Simulation summary

At the r2SCAN+rVV10 level, a film of face-centered cubic Pb(111) on hexagonal GdInO3(11-20) (remark: this method failed a lab check: work of separation) shows a separation work of 0.776 J m-2.
At the r2SCAN+rVV10 level, a film of hexagonal Cr2AlC(0001) on fcc Cu(111), fit 2 shows a separation work of 4.15 J m-2, a shortest distance across the interface of 2.41 Å and a contact potential of -0.294 eV.
At the r2SCAN+rVV10 level, BL CdBr2 shows an interfacial work of separation of 0.188 J m-2, an interlayer shear stiffness of 9.92 GPa/nm and an interlayer gap between outermost atomic planes of 3.18 Å.
At the r2SCAN+rVV10 level, a film of cubic CdS(110) on cubic Ge(110) shows a separation work of 1.61 J m-2, a shortest distance across the interface of 2.35 Å and an interface dipole of 0.0230 eV.